The complex formed by a chlorine dopant on an oxygen site and hydrogen at an interstitial site (Cl_O–Hᵢ) in baddeleyite (zirconium(IV) oxide) (charge +1, spin 1/2, on the O site with 3 Zr at a mean 2.09 Å, about C1 symmetry, nucleus: O with 4 Zr at 2.15 to 2.25 Å, 2.17 Å from the atom with the most spin) was studied in DD-PBE0 on HSE06 geometries (remark: this charge is never the stable one), where its isotropic ¹⁷O hyperfine coupling a equals 0.32 MHz, its axial ¹⁷O hyperfine coupling b (A∥ = a + 2b) equals -3.08 MHz, its quadrupole coupling eQVzz/h of ¹⁷O equals -1.10 MHz and its net spin on the atom (in its Voronoi cell) equals 0.038 electrons. The complex formed by a carbon dopant on an oxygen site and a scandium dopant on a hafnium site (C_O–Sc_Hf) in m-hafnium(IV) oxide (charge +1, spin 1, on the O site with 3 Hf at a mean 2.08 Å, about C1 symmetry, nucleus: O with 4 Hf at 2.11 to 2.26 Å, 2.56 Å from the atom with the most spin) was studied in DD-PBE0 on HSE06 geometries (remark: the ground state is unsure), where its isotropic ¹⁷O hyperfine coupling a equals -7.54 MHz, its axial ¹⁷O hyperfine coupling b (A∥ = a + 2b) equals -2.20 MHz and its net spin on the atom (in its Voronoi cell) equals 0.031 electrons. The complex formed by a chlorine dopant on an oxygen site and a germanium dopant on an aluminum site (Cl_O–Ge_Al) in sapphire (aluminum(III) oxide) (charge -1, spin 1/2, about C1 symmetry, nucleus: O with 4 Al at 1.86 to 1.99 Å, 2.81 Å from the atom with the most spin) was studied in PBEsol on HSE06 geometries, where its isotropic ¹⁷O hyperfine coupling a equals -61.6 MHz, its axial ¹⁷O hyperfine coupling b (A∥ = a + 2b) equals -5.18 MHz, its quadrupole coupling eQVzz/h of ¹⁷O equals 2.10 MHz and its net spin on the atom (in its Voronoi cell) equals 0.051 electrons.